| formula | symmetry | system | theory | remark | result |
|---|---|---|---|---|---|
| alpha-Ga2O3 | R-3c | As on O's site | DD-RSH-CAM | an unsure finite-size correction; the carriers may be the host's own; a charge may not be stable; the host's gap may be too wide; this method missed its lab check | ε(7+/5+) − E<sub>v</sub> 1.48 eV; E<sub>c</sub> − ε(7+/5+) 4.42 eV |
| SiH<sub>3</sub>SiHSiH<sub>3</sub> on the Si-terminated (112) surface of tetragonal MoSi<sub>2</sub> bearing 9.7 CO species per nm² | - | supercell area of 1.24 nm² | rev-vdW-DF2 | the surface itself rearranges; the layer rearranges into a lower form than its reference; the layer has a lower arrangement that the search missed; may include a further rebuilding of the surface | shortest bond from adsorbate Si to surface Si 2.38 Å; d<sub>max</sub>(Si-H) within the adsorbate 1.51 Å; intra-adsorbate Si–Si bond length 2.35 Å |
| quartz (silica) | P3<sub>2</sub>21, no. 154 | potassium interstitial, spin-1/2 center with charge 0 and roughly C1 symmetry | r2SCAN on HSE06 geometries | this charge is never the stable one | summed spin population Σρ(K) 0.00 electrons; summed spin population Σρ(O) 0.41 electrons; summed spin population Σρ(Si) 0.59 electrons |
| non-crystalline TiSi<sub>2</sub>O<sub>6</sub> | - | one CO2 molecule, at one cell's bottleneck, in a ring of 7 Si and 7 O atoms, centred 1.74 Å from the nearest atom of the undisturbed glass, closest contact C to O 2.56 Å | r2SCAN+rVV10 | not checked against measurements; a learned potential made the glass; for the intact gas, which may also react with the glass | permeation barrier (highest point on the lowest-barrier path through the glass, relative to the free gas) 0.81 eV; E<sub>TS</sub> − E<sub>min</sub> for diffusion (TS: highest point of the easiest path through the glass, min: lowest-energy site) 1.42 eV; ΔZPE (permeation barrier) 0.05 eV |
| clean GaAs(110) with its in-plane lattice constants changed by −3.0% | - | neutral C atom on As's site, 1.27 nm² supercell | r2SCAN+rVV10 | - | top-layer C Bader charge -1.24 e; Bader partial charge on carbon in the 2nd atomic layer -1.47 e; third-layer C Bader charge -1.45 e; atoms-in-molecules charge of C, fourth atomic layer -1.45 e; Bader charge of the C atom in the sixth atomic layer -1.45 e |
| reaction 3 MoO2Br2(g) + 4 N2H4(g) → Mo(s) + 2 MoOBr3(g) + 4 H2(g) + 4 N2(g) + 4 H2O(g) | - | - | RPBE//rev-vdW-DF2 | this method missed its lab check, putting depositions too far uphill | reaction energy (electronic) -0.81 eV; reaction Gibbs energy at 200 °C with all gaseous species at partial pressures of 1 bar -6.65 eV; reaction Gibbs energy at 300 °C with all gaseous species at partial pressures of 1 bar -7.62 eV; reaction Gibbs energy at 400 °C with all gaseous species at partial pressures of 1 bar -8.60 eV |
| uncoated RuAl(110) substrate | - | ordered monolayer of the phosphonic acid C4H11O3P (R-PO(OH)2 → RPO3* + H2, R = butyl), Γ = 3.19 molecules nm⁻², 2/cell | optB88-vdW on rev-vdW-DF2 geometries | not checked against measurements; r2SCAN+rVV10's magnetism here may be an artefact; noisy by about 0.05 eV | work function of the unfunctionalized surface 4.92 eV |
| aqueous-phase scission of the silicon–oxygen bond in Si(OH)F<sub>2</sub>-OSiH<sub>3</sub> (a molecular model for SiO<sub>2</sub>) by H<sub>3</sub>PO<sub>4</sub> | - | with 1 more explicit water and 1 M etchant, adduct-forming associative path | ωB97M-V/SMD//B3LYP-D4 | this method missed its lab check | relative Gibbs energy of the pre-reactive complex (25 °C, separated reactants as zero) 19.0 kJ mol⁻¹; relative Gibbs energy of intermediate 1 (adduct, 25 °C, separated reactants = 0) 28.4 kJ mol⁻¹; ΔG of the second intermediate vs. separated reactants (adduct, 25 °C) 51.3 kJ mol⁻¹; TS3 free energy vs. free reactants (Si-O bond rupture, 25 °C) 52.7 kJ mol⁻¹; Gibbs free energy change from the separated reactants to the product complex at 25 °C 33.8 kJ mol⁻¹ |